Simulation summary

Pd₂AgSn₄ in R3̄m, As replacing Sn (10-fold site), 1 in 16; HSE06 hybrid DFT; substitution energy: 0.39 eV
Au16CdCu11Zn4 in C2/m; r2SCAN+SOC (remark: doubtful); density of states within about 0.4 eV of the Fermi level: 0.302 states/eV per atom
Mg₂Ti₄CN in P3̄m1; PET-MAD-S 1.6 (machine-learned potential); elastic constant C44: 48.74 GPa; Poisson's ratio (Hill average): 0.235; longitudinal speed of sound in a polycrystal: 7.189 km/s; transverse speed of sound in a polycrystal: 4.232 km/s; elastic Debye temperature: 568.2 K
BaCu₂Si(101̄0) surface in P6₃/mmc, 7.2 Å film; optB88-vdW (remark: doubtful: it includes the strain energy of another functional's geometry); surface energy: 1.03 J/m2
wurtzite-derived Zn₃MoN₄; r2SCAN+D3(BJ)-ATM; calculated widest gap near the Fermi level: 2.462 eV; calculated gap between filled and empty levels: 2.462 eV
Ba₃Nb₂O₇ in I4/mmm, Ta replacing Nb, 1 in 4; DFT (PBEsol); density of states within about 0.4 eV of the Fermi level: 0.243 states/eV per atom
Pd₂NiAu(101̄0) surface in R3̄m, 6.4 Å film; r2SCAN meta-GGA; net moment: 0.37 μB/atom
TaWN₂ in Cmc2₁, Hf replacing Ta, 1 in 8; r2SCAN meta-GGA; density of states within about 0.4 eV of the Fermi level: 0.378 states/eV per atom